Computed values

| formula | symmetry | case | functional | remark | result | measured |
|---|---|---|---|---|---|---|
| C2Si3 | C2/m | - | PET-OMat-S (machine-learned potential) | - | atomic volume 12 A^3/atom | - |
| ZnSn2SeTe2 | P-3m1 | - | PET-OMAD-S (machine-learned potential) | - | ΔEf -0.3 eV atom⁻¹ | - |
| hexagonal AlYO3 | P6_3/mmc | - | r²SCAN | doubtful: it includes the strain energy of another functional's geometry | energy per atom referenced to the Pm-3m structure -29.60 meV per atom | - |
| NiFe | P-6m2 | - | PBE | - | crystallographic density Dx 8.369 g/cc; mean distance to the closest neighbouring atom 2.519 angstrom; cell length a 2.519 angstrom; lattice constant c 4.136 angstrom; average distance from the Ni site to its 12 nearest neighbors 2.524 angstrom | NiFe (tetrataenite, P4/mmm): density 8.275 g/cm³ (calculated from cell) |
| Ba2SrTi3O9 | Cmmm | - | rigid-ion Morse (force field) | without LO-TO splitting | highest phonon wavenumber at q = 0 (without LO–TO splitting) 694 cm⁻¹ | - |
| AlNi6Ti | P4/mmm | - | PBE | - | cell length a 3.601 angstrom; lattice constant c 7.116 angstrom; crystallographic density Dx 7.686 g/cc; mean distance to the closest neighbouring atom 2.525 angstrom | - |
| YGaN2 | P-4m2 | - | LDA | - | calculated Eg (direct) 1.878 eV | - |
| ZrTaNb4N6 | P3m1 | at 20 GPa | PBE | - | relative volume change -5.706 % | - |